Computed values

Q: What does MACE-MPA-0 (machine-learned potential) give for ordered W$_{0.375}$Mo$_{0.625}$N [P$\bar{6}$m2] (biaxial ε$_∥$ = -2.25%, (0001) plane)?
A: The E$_{strain}$ is 31.93 meV/atom and the average in-plane normal stress (+ tensile, − compressive) is -24.25 GPa.

Q: What does MACE-MPA-0 (machine-learned potential) give for MnS [R-3m] (+1.6% uniaxial strain along [0001])?
A: The E$_{strain}$ is 0.965 meV/atom and the uniaxial normal stress (compression negative) is 1.140 GPa.

Task: estimate the DFT-PBEsol result for Pb$_2$AlNbO$_6$ [P4/mmm] ((001) in-plane biaxial strain of +2%, no out-of-plane cell relaxation).
Answer: E$_{strain}$ 13.15 meV/atom and average in-plane normal stress (+ tensile, − compressive) 8.157 GPa

Q: What does GFN1-xTB (tight binding) give for ordered In$_{0.25}$Ga$_{0.75}$N [Cm] ((100) in-plane biaxial strain of +3%, no out-of-plane cell relaxation)?
A: The E$_{strain}$ is 15.81 meV/atom and the average in-plane normal stress (+ tensile, − compressive) is 5.676 GPa.

Q: What does PET-OMat-S (machine-learned potential) give for AlBN$_2$ [R3m] (biaxial ε$_∥$ = +2%, (0001) plane)?
A: The E$_{strain}$ is 10.71 meV/atom and the average in-plane normal stress (+ tensile, − compressive) is 9.926 GPa.

Task: estimate the DFT (LDA) result for cubic antiperovskite Ca$_3$SnO (+0.75% axial strain in the [001] direction).
Answer: E$_{strain}$ 0.422 meV/atom and uniaxial normal stress (compression negative) 0.847 GPa

Task: estimate the PET-OMAD-S (machine-learned potential) result for Si$_6$C$_5$Ge [Cm] (biaxial ε$_∥$ = -1.5%, (010) plane).
Answer: E$_{strain}$ 7.532 meV/atom and average in-plane normal stress (+ tensile, − compressive) -6.945 GPa

Task: estimate the PET-OMat-S (machine-learned potential) result for a sheet of SiV$_2$MoO$_{10}$ (+1.5% in-plane uniaxial strain perpendicular to the shortest lattice vector).
Answer: E$_{strain}$ 0.596 meV/atom and 2D uniaxial stress σ (positive in tension) 0.485 N/m

Task: estimate the MACE-MPA-0 (machine-learned potential) result for ZrRuCo$_5$Ge$_6$ [Cmm2] (biaxial ε$_∥$ = +3%, (010) plane).
Answer: E$_{strain}$ 23.67 meV/atom and average in-plane normal stress (+ tensile, − compressive) 8.547 GPa

Task: estimate the GFN1-xTB (tight binding) result for a sheet of WMoS4 (+3% uniaxial strain in its plane, at right angles to a shortest lattice vector).
Answer: E$_{strain}$ 7.453 meV/atom and 2D uniaxial stress σ (positive in tension) 2.547 N/m

Q: What does rev-vdW-DF2 give for HfGeTe$_4$ [Cmc2$_1$] (biaxial ε$_∥$ = +1.5%, (010) plane)?
A: The E$_{strain}$ is 3.160 meV/atom and the average in-plane normal stress (+ tensile, − compressive) is 1.119 GPa.

Task: estimate the PET-OMAD-S (machine-learned potential) result for SiO2 [P6222] (-1.2% biaxial strain in the (0001) plane).
Answer: E$_{strain}$ 1.687 meV/atom and average in-plane normal stress (+ tensile, − compressive) -1.613 GPa

Q: What does DFT-PBE give for Al3AsSb2 [P3m1] (+3% biaxial strain in the (11-20) plane, other dimensions held)?
A: The E$_{strain}$ is 19.18 meV/atom and the average in-plane normal stress (+ tensile, − compressive) is 3.446 GPa.

Task: estimate the MACE-MPA-0 (machine-learned potential) result for HfGeO$_4$ [Cmmm] ((010) in-plane biaxial strain of -2.4%, no out-of-plane cell relaxation).
Answer: E$_{strain}$ 25.20 meV/atom and average in-plane normal stress (+ tensile, − compressive) -15.96 GPa

Task: estimate the DFT-PBEsol result for Al$_3$NPAs [P3m1] (+2.4% axial strain in the [0001] direction).
Answer: E$_{strain}$ 4.608 meV/atom and uniaxial normal stress (compression negative) 3.725 GPa

Q: What does Stillinger-Weber (force field) give for ordered CdTe$_{0.75}$Se$_{0.25}$ [P$\bar{4}$3m] (biaxial ε$_∥$ = +1.5%, (111) plane)?
A: The E$_{strain}$ is 3.893 meV/atom and the average in-plane normal stress (+ tensile, − compressive) is 1.265 GPa.

Task: estimate the DFT-PBEsol result for ordered In$_{0.125}$Ga$_{0.625}$Sc$_{0.25}$N [P$\bar{4}$2m] (+1% axial strain in the [001] direction).
Answer: E$_{strain}$ 0.450 meV/atom and uniaxial normal stress (compression negative) 1.239 GPa

Task: estimate the DFT-PBE result for ordered Cd$_{0.5}$Hg$_{0.5}$Se [P3m1] (-1.5% axial strain in the [1$\bar{1}$00] direction).
Answer: E$_{strain}$ 0.830 meV/atom and uniaxial normal stress (compression negative) -0.561 GPa

Q: What does PBE+D3(BJ) give for ordered GaSe$_{0.875}$S$_{0.125}$ [P3m1] (biaxial ε$_∥$ = -0.5%, (0001) plane)?
A: The E$_{strain}$ is 0.513 meV/atom and the average in-plane normal stress (+ tensile, − compressive) is -0.578 GPa.

Q: What does PET-OMat-S+D3(BJ) (machine-learned potential) give for SrPbZrTiO$_6$ [F$\bar{4}$3m] ((001) in-plane biaxial strain of +3.6%, no out-of-plane cell relaxation)?
A: The E$_{strain}$ is 38.66 meV/atom and the average in-plane normal stress (+ tensile, − compressive) is 11.87 GPa.

Task: estimate the PW91 result for ordered In$_{0.75}$Ga$_{0.25}$P$_{0.75}$As$_{0.25}$ [Pmm2] (biaxial ε$_∥$ = +2.4%, (001) plane).
Answer: E$_{strain}$ 7.789 meV/atom and average in-plane normal stress (+ tensile, − compressive) 1.997 GPa

Task: estimate the CHGNet 0.3.0 (machine-learned potential) result for MnP-type PtSi (under +3% shear between [001] and [100]).
Answer: E$_{strain}$ 1.337 meV/atom and shearing stress (τ) 0.948 GPa

Q: What does rigid-ion Morse (force field) give for Ruddlesden-Popper Ba$_2$SnO$_4$ (biaxial ε$_∥$ = -1.5%, (001) plane)?
A: The E$_{strain}$ is 5.235 meV/atom and the average in-plane normal stress (+ tensile, − compressive) is -3.549 GPa.

Task: estimate the r2SCAN+D3(BJ) result for WSSe [P$\bar{6}$m2] (biaxial ε$_∥$ = +2.4%, (0001) plane).
Answer: E$_{strain}$ 17.98 meV/atom and average in-plane normal stress (+ tensile, − compressive) 5.975 GPa

Q: What does DFT-r2SCAN give for ordered GaP$_{0.25}$As$_{0.25}$Sb$_{0.5}$ [Pm] (+1.2% axial strain in the [100] direction)?
A: The E$_{strain}$ is 0.822 meV/atom and the uniaxial normal stress (compression negative) is 0.936 GPa.

Task: estimate the MACE-MPA-0 (machine-learned potential) result for a sheet of Bi$_2$ScSbSe$_2$Te$_4$ (biaxial strain ε$_∥$ = +3%).
Answer: E$_{strain}$ 11.34 meV/atom and average in-plane stress σ$_{2D}$ (+ tensile, − compressive) 1.795 N/m

Task: estimate the PET-OMat-S (machine-learned potential) result for AlVN2H [P-6m2] (+2% biaxial strain in the (0001) plane, other dimensions held).
Answer: E$_{strain}$ 9.267 meV/atom and average in-plane normal stress (+ tensile, − compressive) 8.073 GPa

Q: What does DFT-PBE give for YLuTa$_2$O$_8$ [P2] (uniaxial strain ∥ [100]: +3%, transverse dimensions constant)?
A: The E$_{strain}$ is 9.060 meV/atom and the uniaxial normal stress (compression negative) is 7.982 GPa.

Task: estimate the PET-OMAD-S+D3(BJ) (machine-learned potential) result for ordered W$_{0.5}$Mo$_{0.5}$SSe [P$\bar{6}$m2] (biaxial ε$_∥$ = -0.5%, (0001) plane).
Answer: E$_{strain}$ 0.731 meV/atom and average in-plane normal stress (+ tensile, − compressive) -1.387 GPa

Q: What does PBE+D3 give for Li2SnN2 [P-3m1] (+0.5% uniaxial strain along [0001])?
A: The E$_{strain}$ is 0.144 meV/atom and the uniaxial normal stress (compression negative) is 0.871 GPa.

Q: What does CHGNet 0.3.0 (machine-learned potential) give for LaLuSc$_2$O$_6$ [P$\bar{3}$m1] (biaxial ε$_∥$ = +0.5%, (0001) plane)?
A: The E$_{strain}$ is 0.446 meV/atom and the average in-plane normal stress (+ tensile, − compressive) is 0.907 GPa.

Task: estimate the MACE-MPA-0 (machine-learned potential) result for InGaS3 [R-3] (+0.75% uniaxial strain along [0001]).
Answer: E$_{strain}$ 0.360 meV/atom and uniaxial normal stress (compression negative) 0.752 GPa